Simulation summary

At the HISS level, Ga3In5P8 (space group C2/m, #12) (remark: doubtful) shows a DOS within ~0.4 eV of EF of 0.358 states/eV per atom.